| Formula | Symmetry | Case | Method | Remark | Result |
|---|---|---|---|---|---|
| Hf2TiSe6 | - | sheet | PBEsol | - | ionization potential (IP) 5.55 eV |
| (110)-oriented Al2CuNi surface | Fm-3m | film thickness 10.3 Å | EAM (force field) | - | surface energy 1.23 J/m^2 |
| Hf3Sc2N4 | P-3m1 | - | PBEsol | - | compression modulus 211 GPa |
| VTiO3 | R-3 | Co at the Ti position (Co_Ti), sublattice concentration 1/8 | vdW-DF-cx | doubtful: the moment doesn't fit the electron count, so bands are partly filled on this k-mesh | theoretical largest energy gap near the Fermi level 0.340 eV; theoretical occupied-unoccupied gap 0.000 eV |